According to HSE, beryllium phosphide (BeP<sub>2</sub>) (P4<sub>2</sub>/ncm) has a calculated energy band gap of 0.2 eV. At the QSGW level, Li6TeS2 (P-3m1) shows a calculated energy band gap of 4.1 eV. According to HSE, F<sub>4</sub>H<sub>2</sub>KMg<sub>2</sub>Na (Immm) has a calculated energy band gap of 6.9 eV. At the HSE level, CrRh3O6 (Pc) shows a calculated energy band gap of 2.9 eV. At the r²SCAN level, strontium bismuth telluride (Sr<sub>4</sub>Bi<sub>2</sub>Te) (I-42d) shows a calculated energy band gap of 1.5 eV. At the DD-RSH-CAM with spin-orbit coupling level, HP<sub>3</sub>Sr<sub>5</sub> (P6<sub>3</sub>/mcm) shows a calculated energy band gap of 1.6 eV. At the HSE level, Ru2TiGe (P63/mmc) shows a calculated energy band gap of 0.0 eV. At the HSE level, zinc gold indium telluride (Zn<sub>2</sub>AuInTe<sub>4</sub>) (I-42m) shows a calculated energy band gap of 1.0 eV.